Calculated properties

formula, space group, system, theory, solution energy of In on the Ir site [eV], solution energy of In on the Ir site at saturation [eV], misfit volume of substitutional indium on the iridium sublattice [Å3]
monoclinic Ir3Rh7, C2/m, dilute In impurity, DFT-PBEsol, -0.52, 0.34, 4.5